{"formula": "NbTa5C6", "sg": "P-3m1", "xc": "PET-OMAD-S (machine-learned potential)", "formation energy [eV per atom]": -0.68}
{"formula": "TiCoPtAl", "sg": "Pmmm", "xc": "GGA-PBEsol", "mean atomic volume [Å³/atom]": 13.6}
{"formula": "ZnSbCoO4", "sg": "P4_322", "xc": "PBE+U", "net spin moment [Bohr magnetons per atom]": 0.40}
{"formula": "tetragonal NbRu", "case": "+0.5% uniaxial strain along [110]", "xc": "GGA-PBEsol", "electronic density of states near the Fermi level (within about 0.2 eV) [states/eV per atom]": 1.156, "average band velocity magnitude at E_F [10⁵ m/s]": 4.661, "energy relative to the unstrained structure [meV per atom]": 0.121, "σ (uniaxial, tension positive) [GPa]": 0.848}